Computed values

We ran GGA-PBEsol on trigonal Hg3Zn5S6Te2 (P3m1, no. 156) (uniaxial strain ε = +1% along [0001]) and found that its cell volume per atom is 24 Å^3/atom.

We ran GGA-PBEsol on FeCoB2 (Amm2) (+3% biaxial strain in the (100) plane) and found that its cell volume per atom is 8 Å^3/atom.

We ran r²SCAN on tetragonal Hf2Ni2Au (P4/mbm, no. 127) ((100) biaxial strain, ε = -2%) and found that its cell volume per atom is 15 Å^3/atom.

We ran HSE on tetragonal Cu2NiSn (P4/mmm, no. 123) and found that its calculated energy band gap is 0.0 eV.

When monoclinic TiVRh (P2/c, no. 13) ((001) biaxial strain, ε = -1.5%) is calculated with r2SCAN+SOC, the average DOS within approximately ±0.4 eV of the Fermi level is 0.956 states/eV per atom.

We ran GGA-PBEsol on rhombohedral BeHg4S5 (R3m, no. 160) and found that its calculated energy band gap is 0.0 eV.

When tetragonal Li2CdSiTe4 (I-42m, no. 121) is calculated with GGA-PBEsol, the Voigt–Reuss–Hill shear modulus is 10.29 GPa, the VRH Young's modulus is 27.65 GPa, the C11 is 43.18 GPa, the C12 is 29.32 GPa and the C13 is 22.57 GPa.

When rhombohedral Sr2BiSbO6 (R-3, no. 148) (P = 12 GPa) is calculated with HSE, the cell length a is 5.877 Å, the c lattice constant is 13.73 Å, the theoretical density is 7.301 g cm⁻³, the mean nearest-neighbour (NN) spacing is 2.085 Å, the d_min(Sb–first shell) is 1.961 Å and the longest center-to-vertex distance in the Sb coordination polyhedron is 1.961 Å.

When rhombohedral PbIn2SnO6 (R-3, no. 148) is calculated with r²SCAN (remark: doubtful), the reciprocal of the direction-averaged inverse hole effective mass is 1.403 mₑ.

When trigonal NpH3 (P-3m1, no. 164) ((0001) biaxial strain, ε = +1.2%) is calculated with GGA-PBEsol, the calculated energy band gap is 0.0 eV.

When tetragonal Ta2CoIrSi2 (P-4m2, no. 115) is calculated with HLE17, the reciprocal of the direction-averaged inverse hole effective mass is 0.475 mₑ.

We ran r2SCANh on tetragonal GdCuOSe (P4/nmm, no. 129) and found that its calculated energy band gap is 2.5 eV.

When trigonal YAg3Sb2 (P-3m1, no. 164) (fixed LaAg3Sb2 cell) is calculated with HSE, the calculated Eg (direct) is 0.643 eV.

When monoclinic W18O49 ((001) biaxial strain, ε = +1.5%) is calculated with GGA-PBEsol, the average DOS within approximately ±0.4 eV of the Fermi level is 0.192 states/eV per atom, the strain energy is 8.798 meV per atom and the average in-plane stress (tensile positive) is 6.963 GPa.

When B2 CuZn ((111) biaxial strain, ε = +0.75%) is calculated with WC, the average DOS within approximately ±0.2 eV of the Fermi level is 0.245 states/eV per atom, the ⟨vF⟩ is 12.96 10⁵ m/s, the strain energy is 0.715 meV per atom and the average in-plane stress (tensile positive) is 1.964 GPa.

When trigonal Pb3Sn3S4Se2 (P3m1, no. 156) (uniaxial strain ε = -3% along [11-20]) is calculated with HSE, the stress along the uniaxial loading direction (positive for tension) is -1.613 GPa.

We ran PBEsol+SOC on tetragonal Cs2FeBrF6 (I4/mmm, no. 139) (uniaxial strain ε = -2.4% along [110]) and found that its magnetic moment is 0.5 μ_B/atom.

We ran r2SCAN+SOC on trigonal Sr6IrO (P-31m, no. 162) (uniaxial strain ε = -0.8% along [0001]) and found that its cell volume per atom is 40 Å^3/atom.

When rhombohedral AlAgF6 (R-3, no. 148) is calculated with PET-OMAD-S (machine-learned potential), the cell volume per atom is 12 Å^3/atom.

We ran HSE on tetragonal CoNi2Ga (P4/mmm, no. 123) ((001) biaxial strain, ε = -1%) and found that its magnetic moment is 0.7 μ_B/atom.

We ran r²SCAN on rhombohedral Hg4ZnSe5 (R-3m, no. 166) and found that its average DOS within approximately ±0.2 eV of the Fermi level is 0.417 states/eV per atom.

When Cu3GeO4 (I-42m) is calculated with DFT-LDA (remark: doubtful: it includes the strain energy of another functional's geometry), the ΔHf is -1.0 eV per atom.

We ran rev-vdW-DF2 on monoclinic HfZrI4Cl2 (C2, no. 5) ((001) biaxial strain, ε = -1%) and found that its calculated energy band gap is 0.0 eV.

We ran rMS-RPBEl on trigonal TiNb2S2Se4 (P3m1, no. 156) and found that its R(589 nm) is 29.90 %, its real part of the complex refractive index at 589 nm is 3.313, its extinction coefficient k at 589 nm is 0.550, its real part of the complex refractive index at 193 nm is 1.408 and its extinction coefficient k at 193 nm is 2.050.